Benchmark for ScNi4In (F-43m)

Lattice constant a. Calculations give 6.835 Å with r2SCAN and 6.807 Å with PBEsol. Measurements give 6.872 Å (MgCu4Sn type).